Computed values

| Crystal | Space group | Case | Method | Remark | Result |
|---|---|---|---|---|---|
| B2 PuS | - | - | r2SCAN | - | density of states N(E) averaged over approximately E_F ± 0.2 eV 0.719 states/eV per atom; average v_F 2.335 10⁵ m/s; spin polarisation in the vicinity of the Fermi level 93.14 %; arithmetic mean of the Voigt and Reuss shear moduli 45.60 GPa; Hill Young's modulus E_H 117.1 GPa; C11 151.2 GPa |
| Zr3Pd4In2 | P-3m1 | - | r2SCAN+SOC | - | density of states N(E) averaged over approximately E_F ± 0.2 eV 0.501 states/eV per atom |
| Ni2Ge | P4/nmm | (001) biaxial strain, ε = +2% | LDA (VWN) | - | density of states N(E) averaged over approximately E_F ± 0.2 eV 0.301 states/eV per atom |
| Cu3Ag3Sn2Bi2 | Pm | - | r2SCAN | doubtful | density of states N(E) averaged over approximately E_F ± 0.2 eV 0.381 states/eV per atom |
| Cr3Pt | Pm-3m | - | PBEsol | - | density of states N(E) averaged over approximately E_F ± 0.2 eV 1.195 states/eV per atom; average v_F 3.896 10⁵ m/s |
| LaNiAl | P-6m2 | - | MS-PBEl | - | density of states N(E) averaged over approximately E_F ± 0.2 eV 0.922 states/eV per atom; average v_F 3.682 10⁵ m/s |
| MgYRh2Ge2 | P-3m1 | - | MS0 | - | density of states N(E) averaged over approximately E_F ± 0.2 eV 0.415 states/eV per atom |
| Ni3Ag3Ga2 | Pmmm | on the lattice of Ni3Cu3Ga2 | LDA | - | density of states N(E) averaged over approximately E_F ± 0.2 eV 0.385 states/eV per atom |
| Sr3PtIn3Sn2 | P-62m | uniaxially strained by +1% along [0001] | HSE06 | - | density of states N(E) averaged over approximately E_F ± 0.2 eV 0.320 states/eV per atom |
| Sc2InS | R3m | - | N12 | - | density of states N(E) averaged over approximately E_F ± 0.2 eV 0.557 states/eV per atom; average v_F 3.480 10⁵ m/s |
| Fe5Sn | Cmmm | - | WC | - | density of states N(E) averaged over approximately E_F ± 0.2 eV 0.947 states/eV per atom; spin polarisation in the vicinity of the Fermi level -36.36 %; maximum site-projected spin moment 2.550 μB |
| chi-WCo3 | - | under biaxial strain of +1.6% in the (10-10) plane, other dimensions fixed | PBEsol | - | density of states N(E) averaged over approximately E_F ± 0.2 eV 0.736 states/eV per atom; spin polarisation in the vicinity of the Fermi level -7.48 %; maximum site-projected spin moment 0.366 μB; direction-averaged in-plane stress σ_ip (positive for tension) 10.76 GPa |